Computed values

* PO on the Al-terminated (001) surface of θ-phase CuAl2: optB88-vdW//rev-vdW-DF2 (remark: the same calculation in rev-vdW-DF2 missed its lab check) formation energy (against H2O(g), PH3(g) and H2(g)) -2.02 eV
* polar o-HfO2 co-doped on the cation sublattice with Y (6.25%) and Ta (6.25%), (001) film with εxx = εyy = -2% in the film plane, one quasirandom Hf28Y2Ta2O64 supercell, monodomain, index 1 for the long axis, index 3 for the polarization direction relative to fluorite: DFT (PBEsol) (remark: not checked against measurements) elastic constant C11 449 GPa, elastic constant C22 403 GPa, elastic constant C33 412 GPa, elastic constant C23 151 GPa, elastic constant C13 145 GPa, elastic constant C12 198 GPa